Computed values

Within rVV10, SnClI (Pnma, no. 62) is found to have a volume of 32 Å³/atom.
Within SCAN+rVV10, Al3Ga2P3Se3 (Pmm2, no. 25) is found to have a hole mass (harmonic mean over directions) of 0.782 m_e and an energy of mixing from Ga5P3Se3 and Al5P3Se3 in the Pmm2 structure of -7.759 meV/atom.
CdHgZn2S4 (Cm, no. 8) (-1.5% uniaxial strain along [010]) was studied in DFT-PBEsol, where its volume equals 22 Å³/atom.
Mg2TiO4 (magnesium orthotitanate) (C2/m, no. 12) was studied in DFT-HSE06, where its computed band gap equals 4.4 eV.
Ti6Mn3Tl2In (Cmmm, no. 65) was studied in rSCAN (remark: doubtful: it includes the strain energy of another functional's geometry), where its energy of mixing from Ti2MnIn and Ti2MnTl in the P4/mmm structure equals 1.225 meV/atom.
Within Stillinger-Weber (force field), Cd5Hg3S8 (P3m1, no. 156) (-2% biaxial strain in the (0001) plane) is found to have a lowest optical phonon at the zone centre (negative if imaginary) of 26.63 cm⁻¹.
MgB (R-3m, no. 166) was studied in BEEF-vdW, where its density of states within about 0.2 eV of the Fermi level equals 0.232 states/eV per atom and its mean Fermi velocity equals 7.059 10⁵ m/s.
Within DFT-PBEsol, BaPd2Sn2 (C2/m, no. 12) (+0.8% uniaxial strain along [100]) (remark: without LO-TO splitting) is found to have a highest zone-center phonon of 186 cm-1.
Hf2Sn2SeS (P4mm, no. 99) was studied in DFT (LDA), where its formation energy equals -0.8 eV/atom.
ZrTi3N2 (Imma, no. 74) was studied in DFT (LDA), where its density of states within about 0.4 eV of the Fermi level equals 0.558 states/eV per atom.
GaAlPSb (P-4m2, no. 115) was studied in DFT-PBEsol, where its formation energy equals -0.2 eV/atom.
Within DFT-PBEsol, KSnP (P3m1, no. 156) is found to have a volume of 29 Å³/atom.